Calculated properties

W in Im-3m, ordered alloy with Cd substituting for 1 of 16 W atoms, W15Cd cell in Pm-3m, no net charge, uniaxial-stress tension in [100], other stress components zero by DFT (r2SCAN) (remark: not checked against measurements; earlier instabilities weren't tested) → ideal tensile strength (first peak of the true stress) 24.1 GPa, engineering tensile strain at the peak stress 17.5 %, change in the ideal tensile strength from the pure host's -25.5 %
Σ = 5 (210) symmetric tilt boundary about [001] in fcc copper decorated with substitutional manganese, uniaxial tensile strain along the GB normal at 0 K with fixed transverse dimensions, one manganese atom per 0.14 nm² of GB, bicrystal of 30 sites, 3.6 Å wide at its narrowest, 12 Å between GBs by DFT (r2SCAN) (remark: not checked against measurements; usually a few % past an instability) → ideal tensile strength (the highest normal stress) 18.2 GPa